{"compound": "V_O near the orthorhombic Hf0.5Zr0.5O2(100)/amorphous SiO2 interface", "system": "2-coordinated site (all Si) in amorphous SiO2, 4.6 Å away from interface 2", "method": "HISS", "remark": "one site in one model; not converged with the cell's size; the same calculation in HSE06 missed its lab check", "E_t − E_V (+2/0, o-Hf0.5Zr0.5O2) [eV]": 2.78}